| Formula | Space group | Case | Method | Remark | Result | measured |
|---|---|---|---|---|---|---|
| ZnSiN2 | P3m1 | at 4.5 GPa | GW (G₀W₀@PBE) | - | theoretical band gap 1.92 eV | - |
| CaCl2 | Fm-3m | - | DFT-PBE | - | static dielectric constant 11.0 | CaCl2 (deformed rutile, Pnnm): static permittivity = 10.5 |
| B2 RuTa | Pm-3m, #221 | - | SCAN | - | density of states within about 0.2 eV of the Fermi level 1.440 states/eV per atom; mean Fermi velocity 3.211 10⁵ m/s | - |
| Li2NbO6P | R3, #146 | - | DFT-PBE | - | bulk modulus 91 GPa | - |
| NiPdSi2 | Pmn21, #31 | uniaxial strain ∥ [010]: -4.5%, transverse dimensions constant | DFT-PBE | - | theoretical band gap 0.00 eV | - |
| AgAuPd6Sn4 | C2/m, #12 | +1% isotropic strain within the (001) plane | DFT-PBEsol | - | lattice constant a 13.93 Å; lattice constant b 4.595 Å; lattice constant c 7.824 Å; density 11.55 g/cm³; mean distance to the nearest neighbour 2.709 Å; shortest distance from Ag to its first shell of neighbours 2.826 Å | - |
| Sr2GeMnO6 | P-3m1 | at 1.5 GPa | PBEsol0 | not the ground state | largest spin moment on one atom 2.600 μB | - |
| Al2BaO6Sn | R32, #155 | under 6 GPa pressure | rigid-ion Morse (force field) | - | volume 10.7 Å³/atom | - |
| Mn3CoNi8 | P4/mmm | - | SevenNet-l3i5 (machine-learned potential) | - | elastic constant C44 108.9 GPa | - |
| Bi2GeSe2Te2 | R3m, #160 | - | rev-vdW-DF2 | - | formation energy -0.24 eV/atom | - |
| tantalum disilicide (TaSi2) | P6/mmm, #191 | - | DFT-r2SCAN | - | density 9.069 g/cm³; mean distance to the nearest neighbour 2.557 Å; lattice constant a 4.365 Å; lattice constant c 2.631 Å; shortest distance from Ta to another atom 2.631 Å | TaSi2 (C40, P6222): density = 9140 kg/m³ |
| NaBiS2 | R-3m | -1.6% biaxial strain in the (0001) plane | r2SCAN+D3(BJ) | - | volume 22.9 Å³/atom | - |
| HfSe4Sn | Pmn21, #31 | under 20 GPa pressure | revTPSS | - | volume 20.5 Å³/atom | - |
| CrN2Ta | P4/mmm, #123 | ↑↓↑↓ spin stacking of (001) planes | DFT-PBE | - | volume 10.0 Å³/atom | - |
| CPbSiSn | Cm, #8 | under 1.5 GPa pressure | DFT-PBEsol | - | lattice constant b 3.205 Å; mean distance to the nearest neighbour 2.255 Å; shortest distance from C to its first shell of neighbours 1.857 Å; longest distance from C to its first shell of neighbours 1.889 Å | - |
| Cu2OSe | P3m1, #156 | - | DFT-PBE | - | formation energy -0.12 eV/atom | - |